First-principles data

| crystal | symmetry | case | method | E_vac − E_CBM [eV] |
|---|---|---|---|---|
| CdC4N2H4Cl2 | C2/m | (100) surface, 5.8 Å film | r²SCAN+SOC | 4.10 |